Computed values

| compound | symmetry | case | method | mean distance to the nearest neighbour [Å] | distance between the film's outermost nuclei [Å] | shortest distance between two atoms [Å] |
|---|---|---|---|---|---|---|
| Co3PdNi2 | P4/mmm | (110) surface, 5.3 Å film | DFT (r2SCAN) | 2.461 | 3.984 | 2.408 |
| Cd3Zn2S2Se3 | R3m | (11-20) surface, 6.1 Å film | hybrid DFT (HSE06) | 2.437 | 4.734 | 2.269 |
| SnPt2Y | P63/mmc, no. 194 | (10-10) slab, 11.7 Å film | DFT (r2SCAN) | 2.726 | 10.08 | 2.638 |
| GaCuSTe | Cc, no. 9 | (010) slab, 12.0 Å film | hybrid DFT (HSE06) | 2.349 | 10.53 | 2.165 |